First-principles data

r2SCAN gives vacancy-mediated migration of lithium in orthorhombic RhSi (Pnma, no. 62) (substitutional on the Si site, paired with a Si vacancy, b < a < c setting) a QTAIM (Bader) net atomic charge of Li at the saddle point of 0.83 e, a transition-state lithium magnetic moment of 0 Bohr magnetons, a V<sub>rel</sub> (saddle point) of -2.6 Å3, a minimum Li-Si distance at the transition state of 2.35 Å and a minimum Li-Rh distance at the transition state of 2.38 Å.
r2SCAN predicts that Li migration by the interstitial mechanism in Ti2CN (I41/amd) (an ordered alloy) has a Bader charge of Li in the lowest-energy configuration of 0.77 e, a μ(Li) in the lowest-energy state of 0 Bohr magnetons, a ΔV<sub>rel</sub> (ground state) of 8.6 Å3, a minimum Li-N distance in the ground state of 1.81 Å, a minimum Li-C distance in the ground state of 1.92 Å and a minimum Li-Ti distance in the ground state of 2.05 Å.